crystal	symmetry	case	theory	remark	lattice thermal conductivity within one 100 nm grain (a) [W/(m K)]	lattice thermal conductivity within one 100 nm grain (b) [W/(m K)]	lattice thermal conductivity within one 100 nm grain (c) [W/(m K)]
Ba6As3O	Cmc21	at 300 K	r2SCAN+rVV10	metallic, and in good metals electrons carry most of the heat; the lattice part leaves out scattering by electrons, so may be too high	0.63	0.58	0.80
rhombohedral Mo2O3	R-3c, no. 167	evaluated at temperature T = 300 K	r2SCAN+U	-	12	12	19
hexagonal CaAl2P2	P6_3/mmc, no. 194	evaluated at temperature T = 300 K	DFT (r2SCAN)	-	12	12	7.3
orthorhombic Li2PdO2	Immm, no. 71	evaluated at temperature T = 600 K	DFT (r2SCAN)	-	12	4.0	4.3
Zn3Al2Se6	R3	at 300 K	DFT (r2SCAN)	-	2.9	2.9	2.9
trigonal NiSnTeO6	P-31c, no. 163	evaluated at temperature T = 600 K	r2SCAN+U	-	6.7	6.7	7.3
Ca3Al3TaSi2O14	P321	at 300 K	DFT (r2SCAN)	-	1.5	1.5	1.9
monoclinic Cu2(PO4)(OH)	P2_1/c, no. 14	evaluated at temperature T = 300 K	DFT (r2SCAN)	-	1.0	0.89	1.1
orthorhombic CsGdZnSe3	Cmcm, no. 63	evaluated at temperature T = 300 K	r2SCAN+rVV10	-	1.9	0.49	1.1
monoclinic Sr2TmTaO6	P2_1/c, no. 14	evaluated at temperature T = 600 K	DFT (r2SCAN)	-	1.8	1.7	1.8
PtSc6O12	R-3	at 600 K	DFT (r2SCAN)	-	2.1	2.1	2.2
monoclinic PdTe2O5	C2/c, no. 15	evaluated at temperature T = 300 K	r2SCAN+rVV10	-	2.2	2.0	2.6
tetragonal MgHg2Cd2Te5	I-4m2, no. 119	evaluated at temperature T = 300 K	r2SCAN+rVV10	-	0.68	0.68	0.32
hexagonal Sr7H12Br2	P-6, no. 174	evaluated at temperature T = 300 K	DFT (r2SCAN)	-	2.1	2.1	4.7
hexagonal Ba3Rh2MoO9	P6_3/mmc, no. 194	evaluated at temperature T = 300 K	DFT (r2SCAN)	-	3.1	3.1	3.7
rhombohedral SrBiMnFeO6	R3, no. 146	evaluated at temperature T = 300 K	r2SCAN+U	-	2.0	2.0	1.9
tetragonal Ti2FePtSb2	I-42d, no. 122	evaluated at temperature T = 300 K	DFT (r2SCAN)	-	5.4	5.4	5.3
monoclinic ScGa2AlO6	C2/c, no. 15	evaluated at temperature T = 600 K	DFT (r2SCAN)	-	3.4	3.8	5.3
tetragonal BaGd2PtO5	P4/mbm, no. 127	evaluated at temperature T = 300 K	DFT (r2SCAN)	-	2.3	2.3	3.0
orthorhombic MnAlCrO4	Imma, no. 74	evaluated at temperature T = 600 K	r2SCAN+U	-	7.8	8.6	7.1
paracelsian-type SrGa2Si2O8	-	evaluated at temperature T = 600 K	DFT (r2SCAN)	-	1.5	1.4	1.5
orthorhombic SrUO4	Pbcm, no. 57	evaluated at temperature T = 300 K	DFT (r2SCAN)	-	1.4	2.0	2.3
tetragonal MgP2	P4_32_12, no. 96	evaluated at temperature T = 300 K	DFT (r2SCAN)	-	5.7	5.7	3.3
orthorhombic Ba2MnTeSe2	Pnma, no. 62	evaluated at temperature T = 300 K	r2SCAN+rVV10	-	1.2	1.7	1.0